Formula & Space group & Case & Theory & Remark & Result & experiment \\
\hline
gaseous HfBr4 & - & name: hafnium tetrabromide & ωB97X-D3(BJ) & - & Hirshfeld charge of the hafnium atom 0.53 e; Hirshfeld atomic charge of each Br -0.13 e & - \\
hydroxylated α-cristobalite SiO2(101) with 4.9 single silanols per nm² & - & reaction O-H* + Si(OEt)4 → O-Si(OEt)3* + EtOH (first ligand exchange), surface supercell of 1.63 nm² & r²SCAN+rVV10 & - & bond distance of the new Si-O bond in the product state 1.62 angstrom & - \\
amorphous InGaZnO4 cooled from the melt at 270 K/ps & - & O atom (neighbours Ga at 1.93 Å (which has 4 O), Ga at 2.00 Å (6 O), In at 2.23 Å (5 O), In at 2.55 Å (5 O); 2.48 Å from the defect) at an O vacancy (charge 0; the missing O was bonded to 1 In, 1 Ga and 2 Zn; nearest metals Zn at 1.8 Å, Ga at 1.9 Å, In at 2.0 Å, Zn at 2.5 Å and Zn at 3.7 Å), 1 eV broadening, energies calibrated against the measured ZnO peak & LAK with a full core hole on r²SCAN geometries & such values missed their lab check; a learned potential made the glass & leading-edge position of the O K-edge XAS at σ_abs = 0.25 Mb 531.07 eV; intensity-weighted mean energy of the O K-edge absorption (528–548 eV) 538.53 eV; O K-edge NEXAFS peak position (1st of 3) 533.7 eV; absorption peak position E_peak at the O K edge (peak 2 of 3) 537.5 eV; photon energy at the 3rd of 3 O K-edge absorption maxima 539.5 eV & - \\
monoclinic HfO2 & P21/c & C on O's site, in its lowest form at each charge & DD-r²SCAN & not checked against measurements & relaxation volume ΔV_rel of the +3 charge state, Fermi energy at the valence band edge -2.9 Å3; charge-state +3 relaxation volume, Fermi level pinned to the conduction band edge 0.8 Å3 & - \\
beta-trisilicon tetranitride & - & nitrogen-site hydrogen, site: N 2c (3-fold axis), charge state: +2, w/o free-carrier scattering, directional avg. & r²SCAN + T-matrix and Boltzmann transport & this method missed its lab check on dopants that give free carriers; the defect's scattering is probably a little low; this method makes the pure crystal's conductivity far too high; rough, as a distortion around the defect is nearly unstable & lattice thermal conductivity (LTC) with 1 × 10^17 defects/cm^3 at room temperature 204 W/(m K); lattice thermal conductivity κL (300 K, 1e18 defects/cm³) 201 W/(m K); phononic thermal conductivity at room temperature with 1 × 10¹⁹ defects per cubic centimetre 175 W/(m K); lattice thermal conductivity (LTC) with 1 × 10^20 defects/cm^3 at room temperature 100 W/(m K); κ_lat(300 K) at a defect concentration of 1×10²¹ cm⁻³ 40.7 W/(m K) & - \\
gas-phase dissociative ionization e⁻ + HfMe(NMe2) → HfMe + NMe2⁺ + 2 e⁻ & - & - & PBE0-D3(BJ)//ωB97X-D3(BJ) & not checked against measurements; the spin-orbit correction may lower a closed shell slightly too much; a ground state's spin is unsure; the ion is taken intact, though it has a lower isomer & thermochemical threshold at 0 K 12.58 eV & - \\
gas-phase reaction AlMe2(CF3) → AlMe2 + CF3 & - & - & PBE0-D3(BJ) & - & interatomic distance from aluminum to the carbon atom of the leaving ligand in the reactant 2.036 angstrom; Σ(Wiberg-Mayer bond orders) to the leaving ligand 0.71; relaxed force constant of the dissociating bond 194 N/m; q_Bader(leaving ligand) in the reactant -0.82 e; De (frozen fragment geometries) 364 kJ/mol & - \\
clean Ir(111) surface & - & C atom (bonded to 3 H and C; C-C 1.53 Å) of intact adsorbed Ru(EtCp)2, surface coverage 0.98 nm⁻² & RPBE ΔSCF on r²SCAN+rVV10 geometries & its lab check passed, but had no case like this; partly dissociated, with a bond stretched by over 18%; at best metastable, as a reacted form is lower; the hole is probably overscreened in this small cell; a charge-transfer final state, so the main line may lie higher & binding energy of the C 1s photoemission line (zero at the Fermi level, calibrated using one measured line) 285.75 eV & - \\
aluminum monophosphide (AlP) & F-43m & interstitial Cu at the intrinsic stacking fault on (111), charge state +1, relative to its most stable bulk site on the lower-energy side of the polar fault & PBEsol on rescaled r²SCAN geometries (VASP) & not checked against measurements; uncertain by about 0.005 eV from the potential step across the fault & E_site (2.7 Å from the fault midplane toward the cation face, neighbors: 3 P) 0.254 eV; E_site (5.2 Å from the fault midplane toward the cation face, neighbors: 4 P) -0.002 eV & - \\
reaction Rh(cod)(Cp)* → Rh(Cp)* + cod* on Rh(111) & - & cod: 1,5-cyclooctadiene & r²SCAN+rVV10//rev-vdW-DF2 & this method puts whole depositions too far uphill; the slab's lower magnetic state isn't used & reaction energy at infinite separation of the adsorbed species -1.43 eV & - \\
zinc-blende GeSi & F-43m & Pt on Ge's site & r²SCAN with HSE06 band edges & - & highest stable defect charge state 1 e & - \\
amorphous In-Ga oxide (In:Ga = 1:5) & - & O vacancy (charge +1; the missing O was bonded to 3 Ga; nearest metals Ga at 1.8 Å, Ga at 2.2 Å, Ga at 2.2 Å, Ga at 2.7 Å and Ga at 3.4 Å) & HSE06 hybrid DFT & not checked against measurements; a learned potential made the glass & energy relative to the average of the states with one more and one fewer electron (positive means this form is never stable) 0.87 eV & - \\
a-In–Ga–Zn–O with cation ratio In:Ga:Zn = 2:1:2 & - & O atom (bonded to 2 In and 2 Zn; 3.59 Å from the defect) at interstitial H (charge -1; as a hydroxyl; nearest metals Zn at 2.6 Å, In at 2.7 Å, In at 2.7 Å, In at 2.8 Å and Zn at 3.0 Å) & HSE06 on r²SCAN geometries & such values missed their lab check; a learned potential made the glass; metals trap two of the electrons, and in HSE06 such forms are almost never as stable as charge +1; includes a lasting rearrangement of the glass & nuclear quadrupole coupling constant C_Q of ¹⁷O -2.34 MHz & - \\
rutile cell of 8 TiO2 formula units with 2 Ti replaced with Y and 1 O atom removed & - & lowest-energy configuration found, (001) film under +2% biaxial strain, space group Imm2 & DFT-LDA & not checked against measurements & elastic strain energy relative to the stress-free state 21.0 meV per formula unit; average biaxial stress (+ tensile, − compressive) 4.7 GPa & - \\
molybdenum(IV) chloride (MoCl4) & P-31m & - & optB88-vdW//rev-vdW-DF2 & not checked against measurements; has imaginary modes; open d shells are described poorly without a U & formation energy per atom -1.07 eV atom⁻¹ & MoCl4 (phase not stated): formation enthalpy = -477 kJ/mol (298 K) \\
isolated neutral Kr–Ta atom pair & - & pair energy minus the sum of the isolated-atom energies, lowest state found & scalar-relativistic PBE0 & not checked against measurements & pair potential V(r) at r = 0.8 Å 545.8 eV; pair potential V(r) at r = 0.9 Å 340.8 eV; pair potential V(r) at r = 1 Å 218.4 eV & - \\
sapphire (aluminum(III) oxide) & - & aluminum-site phosphorus, charge -2, atom: O with 3 Al at 1.83 to 1.92 Å and 1 P at 1.94 Å, 1.9 Å from the defect & r2SCAN meta-GGA & - & O Bader charge q (ground state) -1.57 e; shift in the QTAIM atomic charge of O from its value in the defect-free crystal 0.10 e & - \\
bare Cu(100) surface & - & ordered monolayer of the carboxylic acid C3H6O2 (R-COOH → RCOO* + ½ H2, R = ethyl), 3.94 molecules/nm², 1 per cell & rev-vdW-DF2 & this kind of calculation missed its lab check; such changes were mostly too negative & work function change upon coating -1.07 eV & - \\
cobalt disilicide (CoSi2) & Fm-3m & interstitial germanium & LAK + defect scattering theory & not checked against measurements & specific residual resistivity (dilute limit) 5.93 μΩ cm per at.% & - \\
OH-covered Cu2O(100) (5.6 bridging OH per nm²), a model for native Cu oxide & - & reaction O-H* + RuCpEt(CO)2 → O-Ru(C5H5)(CO)2* + C2H6 (RuCpEt(CO)2 = dicarbonyl(cyclopentadienyl)(ethyl)ruthenium), 1.43 nm² surface unit cell, gas-phase pressure of 10 Pa & transition-state theory on optB88-vdW//r²SCAN+rVV10 & r2SCAN+rVV10 missed its lab check on sticking probabilities; with estimated vibrations & decadic logarithm of the rate coefficient in s⁻¹ for reaction out of the adsorbed state at 250 °C -2.9 & - \\
single tungsten adatom at an A-type step, with its square microfacet, on Ru(0001) & - & - & DFT (PBEsol) & the adatom is metastable, as it's lower once it enters or rearranges the surface & first-neighbour Ru distance at the step foot 2.40 angstrom; QTAIM charge at the foot of the step 0.56 e; magnitude of the Hirshfeld spin moment at the step's foot 0.00 μB & - \\
diamond cubic elemental silicon & Fd-3m & interstitial manganese, charge +1, spin 2, about C3v symmetry, nucleus: Si with 4 Si at 2.36 to 2.41 Å and 1 Mn at 2.73 Å, 2.73 Å from the atom with the most spin, mean of 3 alike & r²SCAN on HSE06 geometries & the isotropic part lacks core polarization & A_iso(²⁹Si) -3.71 MHz; ²⁹Si anisotropic HFCC A_aniso (A∥ = A_iso + 2A_aniso) -1.86 MHz & - \\
MgAl2 & I41/amd & (001) single crystal, transport along [100], fully diffuse surface scattering (p = 0) & r²SCAN + a Boltzmann size-effect model & not checked against measurements; its bulk resistivity comes from a calculation that missed its lab check & ρ_film (5 nm, 295 K) 10.7 micro-ohm cm; ρ_film (10 nm, 295 K) 8.36 micro-ohm cm; ρ_film (20 nm, 295 K) 6.94 micro-ohm cm & - \\
amorphous Ta2O5 with 4.7 OH/nm² & - & reaction SiMe2(NMe2)2 → SiC6H18N2(H)* (in which the surface's O-H bond parts, with what it took from the surface in brackets; SiMe2(NMe2)2 = bis(dimethylamino)dimethylsilane), 1.27 nm² surface unit cell, gas-phase pressure of 10 Pa & transition-state theory on r²SCAN+rVV10 & this method missed its lab check on sticking probabilities; no saddle was found; one patch of a glass that a learned potential made; the product can fall back, so it assumes a further step that takes 1 s; the slab has a lower form & log₁₀ of the net reaction rate per surface site (s⁻¹) at 150 °C, side reactions ignored 2.3; log₁₀ of the net reaction rate per surface site (s⁻¹) at 250 °C, side reactions ignored -1.0; log₁₀ of the net reaction rate per surface site (s⁻¹) at 350 °C, side reactions ignored -3.2; log₁₀ of the net reaction rate per surface site (s⁻¹) at 450 °C, side reactions ignored -4.8 & - \\